Simulation summary

Ca2Ti3O8 (C2/m) was studied in r2SCAN (on a learned potential's structures, which DFT didn't relax again where its forces were small, with any size correction from that potential's own relaxations), where its migration barrier for O by vacancies along the easiest path equals 0.74 eV.
Within r2SCAN+U (on a learned potential's structures, which DFT didn't relax again where its forces were small, with any size correction from that potential's own relaxations), CuNbO3 (C2/m) (ion: O, by: vacancy, directions: 1) is found to have a migration barrier for O by vacancies along the easiest path of 1.15 eV.
Within r2SCAN (on a learned potential's structures, which DFT didn't relax again where its forces were small, with any size correction from that potential's own relaxations), lanthanum stannate pyrochlore (ion: O, by: vacancy, directions: 1) is found to have a migration barrier for O by vacancies along the easiest path of 0.733 eV.
Within r2SCAN (on a learned potential's structures, which DFT didn't relax again where its forces were small, with any size correction from that potential's own relaxations), PbTi2O6 (C2/m) is found to have a migration barrier for O by vacancies along the easiest path of 0.78 eV.
NiSn(BO3)2 (R-3) was studied in r2SCAN+U (on a learned potential's structures, which DFT didn't relax again where its forces were small, with any size correction from that potential's own relaxations) (remark: here with no correction for the supercell's size), where its migration barrier for O by vacancies along the easiest path equals 1.22 eV.
La2MgSnO6 (P21/c) (ion: O, by: vacancy, directions: 1) was studied in r2SCAN (on a learned potential's structures, which DFT didn't relax again where its forces were small, with any size correction from that potential's own relaxations), where its migration barrier for O by vacancies along the easiest path equals 0.94 eV.
Within r2SCAN (on a learned potential's structures, which DFT didn't relax again where its forces were small, with any size correction from that potential's own relaxations), barium metaantimonate (P-31m) is found to have a migration barrier for O by vacancies along the easiest path of 1.08 eV.
Within r2SCAN+U (on a learned potential's structures, which DFT didn't relax again where its forces were small, with any size correction from that potential's own relaxations), monoclinic zinc tungsten oxide (remark: here with no correction for the supercell's size) is found to have a migration barrier for O by vacancies along the easiest path of 0.94 eV.
Within r2SCAN (on a learned potential's structures, which DFT didn't relax again where its forces were small, with any size correction from that potential's own relaxations), Sr3Ga2O6 (I4/mmm) is found to have a migration barrier for O by vacancies along the easiest path of 0.23 eV.
Within r2SCAN+U (on a learned potential's structures, which DFT didn't relax again where its forces were small, with any size correction from that potential's own relaxations), quadruple perovskite NdCu3Fe4O12 (remark: here with no correction for the supercell's size) is found to have a migration barrier for O by vacancies along the easiest path of 0.63 eV.
NiTeO4 (P2_1/c) was studied in r2SCAN+U+rVV10 (on a learned potential's structures, which DFT didn't relax again where its forces were small, with any size correction from that potential's own relaxations) (remark: here with no correction for the supercell's size), where its migration barrier for O by vacancies along the easiest path equals 1.14 eV.
lanthanum dysprosium oxide (Pnma) was studied in r2SCAN (on a learned potential's structures, which DFT didn't relax again where its forces were small, with any size correction from that potential's own relaxations), where its migration barrier for O by vacancies along the easiest path equals 0.51 eV.
TiSnO4 (P-421m) (ion: O, by: vacancy, directions: 1) was studied in r2SCAN+U (on a learned potential's structures, which DFT didn't relax again where its forces were small, with any size correction from that potential's own relaxations), where its migration barrier for O by vacancies along the easiest path equals 1.18 eV.
Within r2SCAN (on a learned potential's structures, which DFT didn't relax again where its forces were small, with any size correction from that potential's own relaxations), orthorhombic gadolinium orthoaluminate (remark: here with no correction for the supercell's size) is found to have a migration barrier for O by vacancies along the easiest path of 0.59 eV.
orthorhombic La2CoO4 (Cmce) (ion: O, by: vacancy, directions: 1) was studied in r2SCAN (on a learned potential's structures, which DFT didn't relax again where its forces were small, with any size correction from that potential's own relaxations) (remark: here with no correction for the supercell's size), where its migration barrier for O by vacancies along the easiest path equals 0.76 eV.
Within r2SCAN (on a learned potential's structures, which DFT didn't relax again where its forces were small, with any size correction from that potential's own relaxations), Sc2In4O9 (P-3c1) is found to have a migration barrier for O by vacancies along the easiest path of 0.84 eV.